First-principles data

When AgCaF₅ (space group P1̄) is calculated with r2SCAN shifted to the HSE06 gap, the photon energy hν at the 1 per micron onset of direct absorption is 3.01 eV, the calculated onset energy in excess of the band gap E_g is 0.06 eV, the photon energy hν at the 10 per micron onset of direct absorption is 3.79 eV, the optical absorption coefficient for vertical transitions at a wavelength of 589 nm is 0.00 per μm and the photovoltaic efficiency limit of a 0.5 μm film from direct optical transitions is 3.8 %.

When BaK₄O₁₈V₆ (space group R3c) is calculated with r2SCAN shifted to the HSE06 gap, the photon energy hν at the 1 per micron onset of direct absorption is 4.65 eV, the calculated onset energy in excess of the band gap E_g is 0.02 eV, the photon energy hν at the 10 per micron onset of direct absorption is 4.73 eV, the optical absorption coefficient for vertical transitions at a wavelength of 589 nm is 0.00 per μm and the photovoltaic efficiency limit of a 0.5 μm film from direct optical transitions is 0.0 %.

We ran r2SCAN shifted to the HSE06 gap on O₆Sc₃Y (space group P2₁/m) and found that its photon energy hν at the 1 per micron onset of direct absorption is 5.03 eV, its calculated onset energy in excess of the band gap E_g is 0.76 eV, its photon energy hν at the 10 per micron onset of direct absorption is 5.84 eV, its optical absorption coefficient for vertical transitions at a wavelength of 589 nm is 0.00 per μm and its photovoltaic efficiency limit of a 0.5 μm film from direct optical transitions is 0.0 %.

When Ba₇Br₂H₁₂ (space group P6̄) is calculated with r2SCAN shifted to the HSE06 gap, the photon energy hν at the 1 per micron onset of direct absorption is 4.45 eV, the calculated onset energy in excess of the band gap E_g is 0.06 eV, the photon energy hν at the 10 per micron onset of direct absorption is 4.85 eV, the optical absorption coefficient for vertical transitions at a wavelength of 589 nm is 0.00 per μm and the photovoltaic efficiency limit of a 0.5 μm film from direct optical transitions is 0.0 %.

We ran r2SCAN shifted to the HSE06 gap on Li₃VO₄·6H₂O (space group R3) and found that its photon energy hν at the 1 per micron onset of direct absorption is 5.81 eV, its calculated onset energy in excess of the band gap E_g is 0.04 eV, its photon energy hν at the 10 per micron onset of direct absorption is 5.81 eV, its optical absorption coefficient for vertical transitions at a wavelength of 589 nm is 0.00 per μm and its photovoltaic efficiency limit of a 0.5 μm film from direct optical transitions is 0.0 %.

We ran r2SCAN+rVV10 shifted to the HSE06 gap on LaSeF (lanthanum fluoride selenide) (space group P6₃/mmc) and found that its photon energy hν at the 1 per micron onset of direct absorption is 3.46 eV, its calculated onset energy in excess of the band gap E_g is 0.36 eV, its photon energy hν at the 10 per micron onset of direct absorption is 3.65 eV, its optical absorption coefficient for vertical transitions at a wavelength of 589 nm is 0.00 per μm and its photovoltaic efficiency limit of a 0.5 μm film from direct optical transitions is 1.3 %.

We ran r2SCAN shifted to the HSE06 gap on Bi₂O₅S (space group P1) and found that its photon energy hν at the 1 per micron onset of direct absorption is 3.82 eV, its calculated onset energy in excess of the band gap E_g is 0.61 eV, its photon energy hν at the 10 per micron onset of direct absorption is 4.36 eV, its optical absorption coefficient for vertical transitions at a wavelength of 589 nm is 0.00 per μm and its photovoltaic efficiency limit of a 0.5 μm film from direct optical transitions is 0.2 %.

When K2SnP2O7 (space group P21/c) is calculated with r2SCAN shifted to the HSE06 gap, the photon energy hν at the 1 per micron onset of direct absorption is 5.39 eV, the calculated onset energy in excess of the band gap E_g is 0.06 eV, the photon energy hν at the 10 per micron onset of direct absorption is 5.48 eV, the optical absorption coefficient for vertical transitions at a wavelength of 589 nm is 0.00 per μm and the photovoltaic efficiency limit of a 0.5 μm film from direct optical transitions is 0.0 %.

We ran r2SCAN+U shifted to the HSE06 gap on SrMnO2Br (space group Cmcm) and found that its photon energy hν at the 1 per micron onset of direct absorption is 4.96 eV, its calculated onset energy in excess of the band gap E_g is 0.08 eV, its photon energy hν at the 10 per micron onset of direct absorption is 5.50 eV, its optical absorption coefficient for vertical transitions at a wavelength of 589 nm is 0.00 per μm and its photovoltaic efficiency limit of a 0.5 μm film from direct optical transitions is 0.0 %.

We ran r2SCAN shifted to the HSE06 gap + SOC on MgO₃Po (space group Pnma) and found that its photon energy hν at the 1 per micron onset of direct absorption is 3.68 eV, its calculated onset energy in excess of the band gap E_g is 0.08 eV, its photon energy hν at the 10 per micron onset of direct absorption is 3.79 eV, its optical absorption coefficient for vertical transitions at a wavelength of 589 nm is 0.00 per μm and its photovoltaic efficiency limit of a 0.5 μm film from direct optical transitions is 0.6 %.

When KZrF5 (space group P-1) is calculated with r2SCAN shifted to the HSE06 gap, the photon energy hν at the 1 per micron onset of direct absorption is 8.15 eV, the calculated onset energy in excess of the band gap E_g is 0.04 eV, the photon energy hν at the 10 per micron onset of direct absorption is 8.39 eV, the optical absorption coefficient for vertical transitions at a wavelength of 589 nm is 0.00 per μm and the photovoltaic efficiency limit of a 0.5 μm film from direct optical transitions is 0.0 %.

We ran r2SCAN+U shifted to the HSE06 gap on CaMg₃₀MnO₃₂ (space group P4/mmm) and found that its photon energy hν at the 1 per micron onset of direct absorption is 6.30 eV, its calculated onset energy in excess of the band gap E_g is 1.94 eV, its photon energy hν at the 10 per micron onset of direct absorption is 6.83 eV, its optical absorption coefficient for vertical transitions at a wavelength of 589 nm is 0.00 per μm and its photovoltaic efficiency limit of a 0.5 μm film from direct optical transitions is 0.0 %.